Calculated properties

harmonic transition-state theory on r2SCAN+rVV10//rev-vdW-DF2 predicts that the reaction Al(N(CH3)2)2(CH3O)* → Al(N(CH3)2)(CH3O)* + N(CH3)2* on Al-terminated D023-ZrAl3(110) (remark: the same calculation in rev-vdW-DF2 missed its lab check on barriers) has a log10 of the forward rate coefficient in s⁻¹ at 200 °C of 5.2, a log10 of the forward rate coefficient in s⁻¹ at 300 °C of 6.9, a log10 of the forward rate coefficient in s⁻¹ at 400 °C of 8.0, a log10 of the reverse reaction rate per site in s⁻¹ at unit coverages and 300 °C of 6.0 and a log10 of the reactive sticking probability at 300 °C of 0.0.
RPBE on rescaled r2SCAN geometries predicts that He bound to the Mo vacancy in cubic Mo3Al (Pm-3n, #223) (remark: not checked against measurements) has a log₁₀ cv for 50% He trapping at 100 °C (cv in vacancies per host atom) of -48.3, a log₁₀ cv for 50% He trapping at 400 °C (cv in vacancies per host atom) of -26.8 and a log₁₀ cv for 50% He trapping at 800 °C (cv in vacancies per host atom) of -16.8.
r2SCAN predicts that one Cl atom replacing one O atom in a-InGaZnO4 cooled at a rate of 270 K ps⁻¹ (remark: a learned potential made the glass; not checked against measurements; a lower hop is often missed; one hop doesn't show how mobile it is; the sites that gave a value needn't be typical) has a σ(Em,min) over sites, Cl single hop, q = +1 of 0.69 eV.
rev-vdW-DF2 predicts that adsorbed HCOO on Me-amd-precovered (2.4 nm⁻²) Ru(10-15) (1.69 nm² cell, Me-amd: N,N'-dimethylacetamidinate) has a net Bader charge of the adsorbate of -0.66 e, a ΔWF on adsorption of 0.03 eV and a top harmonic vibrational frequency of the adsorbed species of 2881 cm^-1.
r2SCAN-D4/SMD//B3LYP-D4 gives acid hydrolysis of the Ge–O bond in the GeO2 cluster model Ge(OH)3-OGe(OH)3 by aqueous H3O⁺ (4 extra explicit H2O, [etchant] = 1 M, associative alternative to the lowest pathway found) (remark: this method missed its lab check; probably too high, as the hydronium must stay beside the bond) an activation free energy at 25 °C (largest rise from the reactants or any earlier minimum) of 37.0 kJ mol⁻¹.
optB88-vdW//rev-vdW-DF2 gives atomic N adsorbed on Ir(111) precovered with 1.9 (EtCp) per nm² (1.61 nm² cell) (remark: the same calculation in rev-vdW-DF2 missed its lab check on clean surfaces; the clean surface's cell may differ in width) a change in adsorption energy relative to the clean surface (positive = weaker binding) of 0.10 eV.
ωB97M-V/C-PCM//B3LYP-D4 gives the oxidation of the Si–Si bond in the silicon cluster model SiH(SiH3)(OH)-SiH3 by ClO⁻ in aqueous solution (extra explicit H2O: 3, etchant: 1 mol/L, path: alternative to lowest found, mechanism: multistep oxidation) (remark: this method missed its lab check; only the oxidant's O transfer was searched, and its Cl transfer may be much faster) an activation free energy at 25 °C (largest rise from the reactants or any earlier minimum) of 37.8 kJ mol⁻¹.
r2SCAN gives one bromine atom introduced into the amorphous W2N structure (in one cell, at the highest saddle of the easiest endless path, with nearby atoms W 2.37, W 2.38, W 2.43, N 2.46, N 2.50, W 2.92, W 3.00 Å away) (remark: a learned potential made the glass) a Br Bader charge of -0.52 e, an approximate partial molar volume of bromine (per atom) of 24.0 Å^3 and a maximum atomic displacement in the host (occurring for W) of 1.20 Å.
PBEsol on HSE06 geometries predicts that substitutional Ti on the Hf site neighboring an interstitial H atom in ordered Hf0.5Zr0.5O2 (Pc, #7) (polar orthorhombic phase, Hf and Zr in alternate (001) planes, charge -3, spin 1, about C1 symmetry, nucleus: Zr with 7 O at 2.07 to 2.34 Å, 3.4 Å from the atom with the most spin) has a Voronoi atomic spin population ρ of 0.048 electrons.
B3LYP-D4/C-PCM with 12 explicit outer waters predicts that [Co(H3SiO4)2(H2O)4]+ in water (octahedral, singlet, ligand bound by 2 O, protonated at O ×6; ligand, in any protonation state: silicate) has a mean length of the bonds between Co and ligand O of 1.869 Å, a d_avg(Co–OH₂) of 1.958 Å, a number of hydrogen bonds donated to outer-sphere water molecules of 11 and a number of H-bonds accepted by the solute from the outer waters of 7.
HSE06//r2SCAN+rVV10 predicts that the removal of one surface atom as H2O(g) on reconstructed SiO2 (α-cristobalite) (101) with NH2, after adsorbing 2.5 HCl per nm² (1.63 nm^2 surface supercell) (remark: not checked against measurements; an upper bound; the surface is metastable, as it has a lower form) has a removal energy at the easiest site found, with any ligands taken from the surface of 2.70 eV.
rev-vdW-DF2 predicts that subsurface interstitial S under the Ni-terminated δ-Ni2Si(100) surface (axes b < a < c, 1.9 S atoms/nm², most stable site 2.15 to 4.3 Å deep) (remark: this method missed its lab check on pure metals; a host atom moved far off its site; metastable, as a structure with a displaced host atom lies over 1 eV lower) has an energy difference ΔE with respect to S at the surface adsorption site of 5.28 eV.